Calculated properties

a-InGaZnO4 cooled at a rate of 3 × 10¹² K/s, O atom (bonded to 2 In and 1 Ga at 1.88 to 2.35 Å), non-defective cell, melt-quench realization 3 / r²SCAN (remark: such values missed their lab check; a learned potential made the glass; the sign means little, as η is near 1) / ¹⁷O C_Q: 4.44 MHz / EFG asymmetry parameter η: 0.94